DFT results

[DFT (PBEsol)] wurtzite ZnSe (P63mc), +1% biaxial strain in the (11-20) plane: energy relative to the unstrained cell = 1.452 meV/atom, mean in-plane stress, positive in tension = 1.155 GPa
[vdW-DF-cx] GaNb3C2 (P6_3/mmc) (remark: doubtful: it includes the strain energy of another functional's geometry): formation energy = -0.67 eV per atom